a shorted capacitor of polar (Pca21) Hf0.5Zr0.5O2 (001) between Mo(110) electrodes (8 cation planes thick, ordered alloy, bcc Mo strained to fit the film, abrupt single-domain model, polarization counted from cubic fluorite, with Al in place of all the outermost cations and 1/2 O removed for each outermost cation at its top interface, polarized away from the top interface, at the interface that the polarization points away from) was studied in r²SCAN+rVV10 (remark: not checked against measurements; the film reconstructed here), where its areal density of contacts between oxygen in the film and molybdenum in the electrode equals 11.4 per nm², its d_min(O_film–Mo_electrode) equals 2.06 angstrom, its average O(film)–Mo(electrode) contact distance equals 2.14 angstrom, its areal density of contacts between aluminum in the film and molybdenum in the electrode equals 10.1 per nm², its d_min(Al_film–Mo_electrode) equals 2.76 angstrom and its average Al(film)–Mo(electrode) contact distance equals 3.04 angstrom.